First-principles data

r2SCAN+rVV10 run on amorphous SiO2 with an areal fluorine density of 4.1 atoms/nm², etch step (*O)2SiF2 + HF(g) + HF(g) → (*O)SiF3 + *OH + HF(g) (HF breaking the Si-O back bond, with a second HF as the proton's relay), at the silicon atom that originally has 1.56 and 1.58 Å Si-F bonds and 1.60 and 1.61 Å Si-O bonds, losing the 1.61 Å bond, 1.45 nm² per cell (remark: one edge is a state of the slab's back; one patch of a glass that a learned potential made; one site of one small amorphous model; the surface is metastable, as it has a lower form) finished: highest occupied level of the slab (before the step, relative to vacuum) = -8.84 eV, lowest unoccupied level of the slab (before the step, relative to vacuum) = -2.35 eV, highest occupied level of the slab (after the step, with any gaseous product gone, relative to vacuum) = -8.74 eV